1. I4/mcm CuAl2(110) on C2/m BiS2(10-1): r²SCAN+rVV10 shortest distance across the interface 2.24 Å
2. TaTe₂(201̄) (C2/m)/Sr₄As₂O(001) (I4/mmm) stack: r²SCAN+rVV10 shortest distance across the interface 3.31 Å, interfacial dipole 1.59 eV
3. Pm-3m PrCd(111) on R-3m MgB9N(0001): r²SCAN+rVV10 shortest distance across the interface 2.57 Å, interfacial dipole -1.22 eV
4. Nb(110) (Im3̄m)/ZrO₂(001) (P4₂/nmc) stack, coincidence cell 3: r²SCAN+rVV10 shortest distance across the interface 2.15 Å, interfacial dipole 0.482 eV
5. SrTiO₃(100) (Pm3̄m)/PtGeSe(010) (Pca2₁) stack: r²SCAN+rVV10 shortest distance across the interface 3.25 Å
6. Ag(111) (Fm3̄m)/Rb₂S₃(110) (Cmc2₁) stack: r²SCAN+rVV10 shortest distance across the interface 2.68 Å, interfacial dipole 1.71 eV
7. TaMoN(001) (P4/nmm)/ZnGeP₂(110) (I4̄2d) stack: r²SCAN+rVV10 shortest distance across the interface 2.67 Å, interfacial dipole -2.74 eV
8. PdCu₃(100) (Pm3̄m)/AgYTe₂(001) (P4̄2₁m) stack: r²SCAN+rVV10 shortest distance across the interface 2.59 Å, interfacial dipole 0.771 eV